Computed values

At the r²SCAN level, LaCuSTe in P21/c (-1.5% biaxial strain in the (010) plane) shows a longest distance from La to its first shell of neighbours of 3.676 Å and a strain normal to the (010) plane of 1.035 %. According to PBEsol, La2Ru6InSi3 in Pmm2 has a longest distance from La to its first shell of neighbours of 3.791 Å. At the PBE level, NaLaZr2O6 in Pmm2 (pressurized to 3 GPa) shows a longest distance from La to its first shell of neighbours of 2.747 Å and a change in volume of -2.274 %. According to r²SCAN, LaZrNO2 in Pmma (at 2.5 GPa) has a longest distance from La to its first shell of neighbours of 2.412 Å and a change in volume of -1.451 %. According to r²SCAN, KLaSiS4 in P21/m (uniaxial strain ε = -1.5% along [100]) has a longest distance from La to its first shell of neighbours of 2.983 Å and a mean transverse strain of 0.414 %. According to r²SCAN, SrLaCuO4 in Cmmm (-0.8% isotropic strain within the (001) plane) has a longest distance from La to its first shell of neighbours of 2.736 Å and a strain normal to the (001) plane of 0.753 %. At the PBEsol level, LiLaIn6 in P4/mmm (uniaxial strain ε = +3% along [110]) shows a longest distance from La to its first shell of neighbours of 3.385 Å. At the PBEsol level, La4Y2O9 in C2/m (pressurized to 15 GPa) shows a longest distance from La to its first shell of neighbours of 2.685 Å and a change in volume of -9.495 %.